Q: What does a collision-limit estimate on ωB97M(2)//PBE0-D3(BJ) give for the gas-phase reaction ZnCl(NiPr2) → ZnCl + NiPr2 (remark: not checked against measurements)?
A: The log10 of an upper bound on the high-pressure rate constant in s⁻¹ (200 °C) is -15.1, the log10 of an upper bound on the high-pressure rate constant in s⁻¹ (300 °C) is -9.3 and the log10 of an upper bound on the high-pressure rate constant in s⁻¹ (400 °C) is -5.1.

Task: estimate the a collision-limit estimate on CCSD(T)//PBE0-D3(BJ) result for the gas-phase reaction SiMe3(SiH3) → SiMe2(SiH3) + Me (remark: not checked against measurements).
Answer: log10 of an upper bound on the high-pressure rate constant in s⁻¹ (200 °C) -21.4, log10 of an upper bound on the high-pressure rate constant in s⁻¹ (300 °C) -14.4 and log10 of an upper bound on the high-pressure rate constant in s⁻¹ (400 °C) -9.4

Task: estimate the a collision-limit estimate on ωB97M(2)//PBE0-D3(BJ) result for the gas-phase reaction AlH3(CO) → AlH3 + CO (remark: not checked against measurements).
Answer: log10 of an upper bound on the high-pressure rate constant in s⁻¹ (200 °C) 11.8, log10 of an upper bound on the high-pressure rate constant in s⁻¹ (300 °C) 12.5 and log10 of an upper bound on the high-pressure rate constant in s⁻¹ (400 °C) 13.0

Task: estimate the a collision-limit estimate on ωB97M(2)//PBE0-D3(BJ) result for the gas-phase reaction MgCp(tBu) → MgCp + tBu (remark: not checked against measurements).
Answer: log10 of an upper bound on the high-pressure rate constant in s⁻¹ (200 °C) -3.9, log10 of an upper bound on the high-pressure rate constant in s⁻¹ (300 °C) 0.0 and log10 of an upper bound on the high-pressure rate constant in s⁻¹ (400 °C) 2.8

Task: estimate the a collision-limit estimate on ωB97M-V//PBE0-D3(BJ) result for the gas-phase reaction YCl2(NMe2) → YCl2 + NMe2 (remark: not checked against measurements).
Answer: log10 of an upper bound on the high-pressure rate constant in s⁻¹ (200 °C) -21.5, log10 of an upper bound on the high-pressure rate constant in s⁻¹ (300 °C) -14.4 and log10 of an upper bound on the high-pressure rate constant in s⁻¹ (400 °C) -9.4

Q: What does a collision-limit estimate on ωB97M-V//PBE0-D3(BJ) give for the gas-phase reaction [BH2(NEt2)]2 → 2 BH2(NEt2) (remark: not checked against measurements)?
A: The log10 of an upper bound on the high-pressure rate constant in s⁻¹ (200 °C) is 11.7.

Task: estimate the a collision-limit estimate on r²SCAN-D4//PBE0-D3(BJ) result for the gas-phase reaction Mo(acac)3 → Mo(acac)2 + acac (acac: acetylacetonato) (remark: not checked against measurements).
Answer: log10 of an upper bound on the high-pressure rate constant in s⁻¹ (200 °C) -23.1, log10 of an upper bound on the high-pressure rate constant in s⁻¹ (300 °C) -15.3 and log10 of an upper bound on the high-pressure rate constant in s⁻¹ (400 °C) -9.9

Q: What does a collision-limit estimate on PBE0-D3(BJ) give for the gas-phase reaction [Y(NHMe)3]2 → 2 Y(NHMe)3 (remark: not checked against measurements)?
A: The log10 of an upper bound on the high-pressure rate constant in s⁻¹ (200 °C) is -7.9, the log10 of an upper bound on the high-pressure rate constant in s⁻¹ (300 °C) is -3.1 and the log10 of an upper bound on the high-pressure rate constant in s⁻¹ (400 °C) is 0.3.

Q: What does a collision-limit estimate on r²SCAN-D4//PBE0-D3(BJ) give for the gas-phase reaction SnCl3(SH) → SnCl3 + SH (remark: not checked against measurements)?
A: The log10 of an upper bound on the high-pressure rate constant in s⁻¹ (200 °C) is -12.0, the log10 of an upper bound on the high-pressure rate constant in s⁻¹ (300 °C) is -6.9 and the log10 of an upper bound on the high-pressure rate constant in s⁻¹ (400 °C) is -3.3.

Task: estimate the a collision-limit estimate on r²SCAN-D4//PBE0-D3(BJ) result for the gas-phase reaction Te(OSiMe3)2 → Te(OSiMe3) + OSiMe3 (remark: not checked against measurements).
Answer: log10 of an upper bound on the high-pressure rate constant in s⁻¹ (200 °C) -10.4, log10 of an upper bound on the high-pressure rate constant in s⁻¹ (300 °C) -5.0 and log10 of an upper bound on the high-pressure rate constant in s⁻¹ (400 °C) -1.2

Task: estimate the a collision-limit estimate on PBE0-D3(BJ) result for the gas-phase reaction Ti(OH)(OMe)3 → Ti(OMe)3 + OH (remark: not checked against measurements).
Answer: log10 of an upper bound on the high-pressure rate constant in s⁻¹ (200 °C) -27.7, log10 of an upper bound on the high-pressure rate constant in s⁻¹ (300 °C) -19.5 and log10 of an upper bound on the high-pressure rate constant in s⁻¹ (400 °C) -13.8

Task: estimate the a collision-limit estimate on r²SCAN-D4//PBE0-D3(BJ) result for the gas-phase reaction Sn(OiPr)4 → Sn(OiPr)3 + OiPr (remark: not checked against measurements).
Answer: log10 of an upper bound on the high-pressure rate constant in s⁻¹ (200 °C) -11.4, log10 of an upper bound on the high-pressure rate constant in s⁻¹ (300 °C) -5.7 and log10 of an upper bound on the high-pressure rate constant in s⁻¹ (400 °C) -1.8